Simulation summary

* 4H-SiC, Mg<sub>C</sub> defect, 4H host, uncharged defect, Mg shifted off the k-type C site on relaxation, akin to an interstitial next to a vacancy: HSE06 (partly with r²SCAN force constants) + T-matrix (remark: not checked against measurements; from a small supercell, whose images affect the defect strongly) phonon-scattering resonance frequency f<sub>res</sub> 5.6 THz